DFT results

crystal; case; functional; remark; intensity-weighted average harmonic wavenumber [cm-1]
amorphous SiO2 with 4.1 OH per nm²; "band of the bend of OH bonded to Si (the lower in wavenumber of 2 such; 2 modes per cell) at the reacting site before the step O-H* + O-HfBr3* → (O)2HfBr2* + HBr (earlier: HfBr4 binds at O-H and loses Br as HBr), 1.5 nm² cell"; r2SCAN+rVV10; "such values missed their lab check in r2SCAN+rVV10; one small patch, and a learned potential made the glass"; 869